At the r²SCAN level, a Ga atom (with a share of the trapped electrons; neighbours O at 1.84, 1.97 and 2.02 Å; nearest metal Zn at 2.58 Å; 1.48 Å from the defect) at an O vacancy holding one H (charge -1; as H on metal; the missing O was bonded to 1 In and 2 Ga; nearest metals Ga at 1.5 Å, Zn at 1.6 Å, Zn at 2.3 Å, Ga at 2.5 Å and Ga at 3.0 Å) in amorphous InGaZnO4 (remark: not checked against measurements; a learned potential made the glass; metals trap two of the electrons, and in HSE06 such forms are almost never as stable as charge +1; without the cell's charged background, about 0.2 eV higher per unit of positive charge; with the core hole its sign may differ) shows an initial-state Ga 1s binding-energy shift (relative to its element's mean in the defect-free film) of -0.03 eV and an initial-state Ga 1s binding-energy shift (relative to the same atom without the defect) of -0.10 eV. At the r²SCAN level, a Ga atom (neighbours O at 1.88, 1.91, 1.97 and 2.35 Å; H at 1.54 Å; nearest metal Ga at 3.08 Å; 1.54 Å from the defect) at an O vacancy holding one H (charge -1; as H on metal; the missing O was bonded to 3 Ga; nearest metals Ga at 1.7 Å, Ga at 1.9 Å, Ga at 2.3 Å, Ga at 3.4 Å and Ga at 3.6 Å) in Ga₂O₃ (amorphous) (remark: not checked against measurements; a learned potential made the glass; metals trap two of the electrons, and in HSE06 such forms are almost never as stable as charge +1; without the cell's charged background, about 0.2 eV higher per unit of positive charge; with the core hole its sign may differ) shows an initial-state Ga 1s binding-energy shift (relative to its element's mean in the defect-free film) of 0.12 eV and an initial-state Ga 1s binding-energy shift (relative to the same atom without the defect) of -0.41 eV. According to r²SCAN, a Ga atom (bonded to 4 O; 3.57 Å from the defect) at interstitial H (charge -1; as H on metal; nearest metals Ga at 1.6 Å, Ga at 2.1 Å, Ga at 3.0 Å, Ga at 3.1 Å and Zn at 3.3 Å) in a-Ga-Zn-O (cation ratio Ga:Zn = 5:1) (remark: not checked against measurements; a learned potential made the glass; usually not the lowest form at this charge; includes a lasting rearrangement of the glass; without the cell's charged background, about 0.2 eV higher per unit of positive charge; with the core hole its sign may differ) has an initial-state Ga 1s binding-energy shift (relative to its element's mean in the defect-free film) of 0.26 eV and an initial-state Ga 1s binding-energy shift (relative to the same atom without the defect) of -0.03 eV. At the r²SCAN level, a Ga atom (with a share of the trapped electrons; neighbours O at 1.87, 1.88 and 1.93 Å; nearest metal In at 2.56 Å; 4.06 Å from the defect) at interstitial H (charge -1; as a hydroxyl; nearest metals Zn at 2.3 Å, Ga at 2.4 Å, Zn at 2.9 Å, In at 2.9 Å and Ga at 3.0 Å) in amorphous InGaZnO_x (In/Ga/Zn molar ratio 1/2/1) (remark: not checked against measurements; a learned potential made the glass; metals trap two of the electrons, and in HSE06 such forms are almost never as stable as charge +1; includes a lasting rearrangement of the glass; without the cell's charged background, about 0.2 eV higher per unit of positive charge; with the core hole its sign may differ) shows an initial-state Ga 1s binding-energy shift (relative to its element's mean in the defect-free film) of 0.00 eV and an initial-state Ga 1s binding-energy shift (relative to the same atom without the defect) of 0.27 eV.